At the PET-MAD-S 1.6 (machine-learned potential) level, PdZnAl6 (Pmmm) (-3% uniaxial strain along [100]) shows a cell volume per atom of 15 Å³ per atom.
At the DFT (PBEsol) level, Zr5AuSn3 (P63/mcm) shows a formation energy of -0.7 eV atom⁻¹.
At the DFT (PBEsol) level, V2TaNbO8 (Imm2) (ISPIN = 1) (remark: doubtful) shows an energy relative to the ferromagnetically initialized configuration of 252.5 meV per V atom.
At the GW (G₀W₀@PBE) level, cubic barium titanate shows a calculated smallest valence-to-conduction band gap at the same k-point of 3.082 eV. Measurements on it find a band gap of 3.41 eV (thermal gap from high-temperature equilibrium conductivity (above 600 C), conductivity minimum vs PO2).